First-principles data

At the r2SCAN level, Ag3Mg2AsO6 (C2/m) shows an E_f of -1.55 eV/atom.
According to r2SCAN, Ce2Si3 (Imm2) has an E_f of -0.66 eV/atom.
At the PBEsol level, InGa2AlO6 (C2/m) shows an E_f of -2.11 eV/atom.
According to r²SCAN+rVV10, tetragonal PbO has an E_f of -1.27 eV/atom. In the lab, it shows a formation enthalpy of -217.3 kJ/mol, or -1.126 eV/atom (litharge, 298 K).
At the r²SCAN+rVV10 level, Th2CAs (P6_3/mmc, No. 194) shows an E_f of -0.94 eV/atom.
At the r²SCAN+U level, Cr3Sb5O16 (C2/c, No. 15) shows an E_f of -1.89 eV/atom.
According to r²SCAN+rVV10, Ta2Ir2GaSb (I-42d) has an E_f of -0.63 eV/atom.
At the r2SCAN level, Ni2RhAu2Zn3Al (I4mm, No. 107) shows an E_f of -0.40 eV/atom.
At the r2SCAN level, Hf2RuPdAs2 (I-42d, No. 122) shows an E_f of -0.83 eV/atom.
At the r²SCAN+rVV10 level, Ag2BeSiS4 (Pc, No. 7) shows an E_f of -0.65 eV/atom.
At the r2SCAN level, Y2ZrN3 (P6_3/mmc, No. 194) shows an E_f of -1.90 eV/atom.
At the r²SCAN+rVV10 level, CuAl3PN5 (P-42_1m, No. 113) shows an E_f of -1.17 eV/atom.
According to r²SCAN+rVV10, BaMgSi (P4/nmm, No. 129) has an E_f of -0.49 eV/atom.
According to r²SCAN+rVV10, MgAl2SiSb4 (I-4, No. 82) has an E_f of -0.14 eV/atom.
According to r2SCAN, YCo4B4 (P42/n) has an E_f of -0.44 eV/atom.
At the r2SCAN level, RbW30Mo12Bi4 (P4/mmm, No. 123) shows an E_f of 0.03 eV/atom.